First-principles data

Crystal  Space group  Method  Result
SrCuTeF  #129  r²SCAN+rVV10  ρ 6.09 g cm⁻³; energy above the lowest-energy combination of other phases 3 meV/atom; E_coh per atom 4.50 eV/atom
Cs2SbCl6  Fm-3m  r²SCAN+rVV10  ρ 3.66 g cm⁻³; energy above the lowest-energy combination of other phases -22 meV/atom; E_coh per atom 3.06 eV/atom; density of states at the Fermi energy 0.47 per eV per atom